We ran r²SCAN+rVV10 on CoPdGe2Si2 (R3m) and found that its DOS near EF (about ±0.2 eV) is 0.211 states/eV per atom.

We ran DFT-r2SCAN on a (11-20) slab of Y4C2Te (~7 Å thick, indexed on the ordered crystal's axes) and found that its DOS near EF (about ±0.2 eV) is 0.272 states/eV per atom.